[SevenNet-0 (machine-learned potential)] Ba3Si2GeO9 [R-3m]: compression modulus = 117 GPa
[r2SCAN] tetragonal CrNbCN [P4/mmm], H_N center, 1 in 8: a-axis lattice constant = 3.114 angstrom, c-axis length = 4.239 angstrom, ⟨d⟩ from the doped site to its 6 NNs = 2.240 angstrom, relative change in volume per atom = -0.012 %
[r2SCAN+rVV10] monoclinic Tl2CO3(001) [C2/m], 6.4 Å film: conduction band minimum below the vacuum level = 2.34 eV
[r2SCAN] tetragonal barium magnesium aluminum germanide (Ba2Mg3AlGe4) [P-4m2], As_Ge center (site 1 of 3), 12.5% As: a-axis lattice constant = 4.710 angstrom, c-axis length = 10.93 angstrom, relative change in volume per atom = 0.306 %